Calculated properties

We ran HSE06 on Li on Zn's site next to Zn on Ga's site in InGaZnO4 (space group P2/m) (Ga and Zn ordered in rows, charge -1, spin 1/2, about C1 symmetry) and found that its net spin on all the Ga atoms is 0.00 electrons, its net spin on all the In atoms is 0.00 electrons, its net spin on all the Li atoms is -0.01 electrons, its net spin on all the O atoms is 1.01 electrons and its net spin on all the Zn atoms is 0.00 electrons.
We ran DD-PBE0 on HSE06 geometries on Mg-site Sc complexed with Mg-site Ga (Sc_Mg–Ga_Mg) in rock-salt magnesia (charge state -1, total spin 1/2, approximate point group C2v) and found that its net spin on all the Ga atoms is 0.03 electrons, its net spin on all the Mg atoms is 0.10 electrons, its net spin on all the O atoms is 0.18 electrons and its net spin on all the Sc atoms is 0.69 electrons.
We ran HSE06 on a substitutional S impurity complexed with a substitutional Ga impurity (S_Si–Ga_Si) in diamond cubic silicon (0 charge state, S = 1/2, near-C3v symmetry) (remark: probably depends on the cell's size) and found that its net spin on all the Ga atoms is 0.02 electrons, its net spin on all the S atoms is 0.04 electrons and its net spin on all the Si atoms is 0.93 electrons.
We ran HSE06 on an interstitial K atom complexed with Si-site Ga (K_i–Ga_Si) in quartz (silicon dioxide) (space group P3_221) (spin-1/2 center with charge +1 and roughly C1 symmetry) (remark: HSE06, which gave the structure, may spread the hole too far) and found that its net spin on all the Ga atoms is -0.01 electrons, its net spin on all the K atoms is 0.00 electrons, its net spin on all the O atoms is 1.02 electrons and its net spin on all the Si atoms is -0.01 electrons.
When Ga-site Zn complexed with Ga-site Mg (Zn_Ga–Mg_Ga) in zinc-blende gallium(III) phosphide (space group F-43m) (q = -1, S = 1/2, approximate Cs symmetry) is calculated with r2SCAN on HSE06 geometries (remark: probably depends on the cell's size), the net spin on all the Ga atoms is 0.05 electrons, the net spin on all the Mg atoms is 0.03 electrons, the net spin on all the P atoms is 0.89 electrons and the net spin on all the Zn atoms is 0.03 electrons.
When Ga-site Li (Li_Ga) in β-gallia (space group C2/m) (S = 3/2 center of charge +1 and roughly Cs symmetry, on the Ga site coordinated by 4 O at 1.84 Å on average) is calculated with HSE06 (remark: the ground state is unsure), the net spin on all the Ga atoms is -0.06 electrons, the net spin on all the Li atoms is -0.01 electrons and the net spin on all the O atoms is 3.07 electrons.
We ran DD-PBE0 on HSE06 geometries on W on Ga's site in wurtzite GaN (space group P63mc) (charge +1, spin 1, about C3v symmetry) and found that its net spin on all the Ga atoms is 0.19 electrons, its net spin on all the N atoms is 0.38 electrons and its net spin on all the W atoms is 1.43 electrons.
We ran PBEsol on HSE06 geometries on O-site N complexed with Zn-site Ga (N_O–Ga_Zn) in B4 zinc(II) oxide (q = +1, S = 1/2, approximate Cs symmetry) and found that its net spin on all the Ga atoms is 0.00 electrons, its net spin on all the N atoms is 0.44 electrons, its net spin on all the O atoms is 0.39 electrons and its net spin on all the Zn atoms is 0.17 electrons.
We ran PBEsol on HSE06 geometries on Zr-site Ta complexed with Zr-site Ga (Ta_Zr–Ga_Zr) in m-zirconium oxide (spin-1/2 center with charge +1 and roughly C1 symmetry) (remark: a lower, rearranged state exists) and found that its net spin on all the Ga atoms is -0.01 electrons, its net spin on all the O atoms is 1.05 electrons, its net spin on all the Ta atoms is 0.00 electrons and its net spin on all the Zr atoms is -0.04 electrons.